tetragonal Rb3CuC4 (I-4m2, no. 119)
functional: r²SCAN
electronic permittivity by r2SCAN: 2.82

tetragonal NaLi2GaP2 (P-4m2, no. 115)
functional: r²SCAN
electronic permittivity by r2SCAN: 7.73

tetragonal LiAuCl2 (P4_2/mcm, no. 132)
functional: r²SCAN
electronic permittivity by r2SCAN: 3.13

hexagonal CsBiS2 (P6_3/mmc, no. 194)
functional: r²SCAN
electronic permittivity by r2SCAN: 7.01

K2AlF5 (P4/mmm)
functional: r²SCAN
electronic permittivity by r2SCAN: 1.81

orthorhombic SrHfO3 (Pnma, no. 62)
functional: r²SCAN
electronic permittivity by r2SCAN: 4.08

monoclinic ordered Ba0.5Ca0.5MoO4 (C2/c, no. 15)
functional: r²SCAN
electronic permittivity by r2SCAN: 2.82

pyrite PtP2
functional: r²SCAN
electronic permittivity by r2SCAN: 16.41

rhombohedral Ca2AsI (R-3m, no. 166)
functional: r²SCAN
electronic permittivity by r2SCAN: 5.66

double perovskite Sr2YTaO6
functional: r²SCAN
electronic permittivity by r2SCAN: 4.04

KSc2InSe4 (P2/m)
functional: r²SCAN
electronic permittivity by r2SCAN: 8.39

BiRhTe (P213)
functional: r²SCAN
electronic permittivity by r2SCAN: 32.11

K2AgBi (Cmcm)
functional: r²SCAN
electronic permittivity by r2SCAN: 7.41

orthorhombic BaI2 (Pnma)
functional: r²SCAN
electronic permittivity by r2SCAN: 4.09

tetragonal CuHgPS4 (I-4, no. 82)
functional: r²SCAN
electronic permittivity by r2SCAN: 7.17

monoclinic LiScBr4 (P2/c, no. 13)
functional: r²SCAN
electronic permittivity by r2SCAN: 3.86